DFT results

With rev-vdW-DF2, we obtain for NbTi2S6 (P-3m1) (at 3 GPa) a volume of 17.7 Å³ per atom.

With revPBE, we obtain for CuNi3 (Pm-3m) an energy of formation of 0.04 eV per atom.

Experiment gives Cu (Fm-3m) a bulk modulus of 140 GPa (cold-drawn). With r²SCAN+rVV10, we obtain for fcc Cu a bulk modulus of 173 GPa.

With r²SCAN, we obtain for SnGeSi2O8 (P3) (at 2 GPa) a lattice constant a of 5.101 Å, a lattice constant c of 9.180 Å, a density of 3.014 g/cm³, a mean distance to the nearest neighbour of 1.671 Å, a shortest distance from Sn to its first shell of neighbours of 1.901 Å and a longest distance from Sn to its first shell of neighbours of 1.936 Å.